DFT results

| formula | symmetry | theory | volume per atom [Å^3/atom] |
|---|---|---|---|
| rhombohedral Pb₇S₄Se₃ | R3m, rhombohedral | DFT (PBEsol) | 26.8 |